At the ωB97M-V//ωB97X-D3(BJ) level, Br atom loss from gas-phase SiBr2⁻ to give SiBr⁻ (remark: not checked against measurements) shows a dissociation energy (T = 0 K) of 3.81 eV. At the r2SCAN+rVV10//rev-vdW-DF2 level, the reaction Rh(EtCp)(cod)(g) + 15 O2(g) → Rh(s) + 15 CO2(g) + 21/2 H2(g) (cod: 1,5-cyclooctadiene) (remark: this method missed its lab check, putting depositions too far uphill) shows an electronic energy change of the reaction, ΔE of -56.51 eV, a reaction free energy at 200 °C with each gas at 1 bar of -63.40 eV, a reaction free energy at 300 °C with each gas at 1 bar of -64.52 eV and a reaction free energy at 400 °C with each gas at 1 bar of -65.67 eV. According to r2SCAN+rVV10//rev-vdW-DF2, the reaction 2 NiCp2(g) + SiH3N(CH3)2(g) → Ni2Si(s) + 4 CpH(g) + CH3NCH2(g) (remark: this method missed its lab check, putting depositions too far uphill) has an electronic energy change of the reaction, ΔE of -1.23 eV, a reaction free energy at 200 °C with each gas at 1 bar of -2.58 eV, a reaction free energy at 300 °C with each gas at 1 bar of -2.87 eV and a reaction free energy at 400 °C with each gas at 1 bar of -3.14 eV. At the HSE06 on r2SCAN geometries level, an In atom (bonded to 5 O; 3.72 Å from the defect) at an O vacancy (charge +2; the missing O was bonded to 1 In, 1 Ga and 2 Zn; nearest metals Zn at 2.3 Å, Zn at 2.3 Å, Ga at 2.9 Å, Ga at 3.2 Å and In at 3.7 Å) in amorphous In-Ga-Zn oxide (In:Ga:Zn = 4:2:3) (remark: such values missed their lab check, which had only other elements; a learned potential made the glass; includes a lasting rearrangement of the glass) shows a ¹¹⁵In quadrupole coupling C_Q (eQV_zz/h) of 351 MHz. At the ωB97X-D3(BJ) level, gaseous GaMe(OH2)⁺ (doublet, cation of: aqua(methyl)gallium) shows a distance between Ga and C of 1.997 angstrom, a distance between Ga and O of 2.109 angstrom and a ∠C–Ga–O of 103 degrees. At the r2SCAN on HSE06 geometries level, a Li dopant on a Zn site (LiZn) in InGaZnO4 (IGZO) [P2/m] (Ga and Zn ordered in rows, charge +1, spin 1, about C1 symmetry, nucleus: In with 6 O at 2.15 to 2.26 Å, 3.09 Å from the atom with the most spin) (remark: the isotropic part lacks core polarization) shows an A_iso(¹¹⁵In) of -28.1 MHz and an axial hyperfine parameter b for indium-115 (with A∥ = a + 2b) of -0.45 MHz. According to HSE06 on r2SCAN geometries, an In atom (bonded to 6 O; 2.61 Å from the defect) at interstitial H (charge +1; as a hydroxyl; nearest metals Zn at 2.6 Å, In at 2.6 Å, In at 2.8 Å, Zn at 2.8 Å and Ga at 3.0 Å) in a-In–Ga–Zn–O with cation ratio In:Ga:Zn = 1:1:2 (remark: such values missed their lab check, which had only other elements; a learned potential made the glass) has a ¹¹⁵In quadrupole coupling C_Q (eQV_zz/h) of 134 MHz. According to DFT (r2SCAN), H_i defect in amorphous In-Ga-Zn oxide, cation ratio In:Ga:Zn = 1:1:4 (mean of O bonded to 1 In and 3 Zn) (remark: a learned potential made the glass; not checked against measurements) has an energy relative to the mean O site, charge state +1 of -0.08 eV. At the DFT (r2SCAN) level, a Ga atom (bonded to 4 O at 1.80 to 1.86 Å) in a-In–Ga–Zn–O with cation ratio In:Ga:Zn = 2:2:1 (defect-free, melt-quenched sample 6) (remark: such values missed their lab check; a learned potential made the glass) shows a ⁷¹Ga C_Q of -16.5 MHz and an EFG tensor asymmetry of 0.72. According to harmonic transition-state theory on rev-vdW-DF2, the reaction Mo(NH3)I4* → Mo(NH2)(HI)I3* on Mo/N-terminated β-Mo2N(001) (remark: this method missed its lab check on barriers; the program warned about an electronic state; close to its periodic image, so may depend on the cell's size; only an estimate, as no saddle converged; a reactant or product has no intact minimum) has a log10 of the reverse rate constant in s⁻¹ at 300 °C of -2.7. At the PBEsol (partly with r2SCAN force constants) + T-matrix and Boltzmann transport level, a B dopant on a Sb site (BSb) in zinc-blende aluminum antimonide (1E20 defects/cc, defect charge -2, free-carrier scattering off) (remark: the same calculation in r2SCAN missed its lab check on dopants that give free carriers; the defect's scattering is probably a little low) shows a lattice thermal conductivity at 300 K with a boundary scattering length of 20 nm of 3.37 W/(m·K), a lattice thermal conductivity at 300 K with a boundary scattering length of 100 nm of 6.49 W/(m·K) and a lattice thermal conductivity at 300 K with a boundary scattering length of 1000 nm of 12.8 W/(m·K). At the r2SCAN+rVV10 level, the clean RuAl(110) surface after uptake of 1.0 H atoms/nm² (cell area 1.00 nm²) (remark: r2SCAN+rVV10's magnetism here may be an artefact; this method missed its lab check on level shifts) shows an electron work function of 4.82 eV and a work function change upon surface modification of -0.01 eV.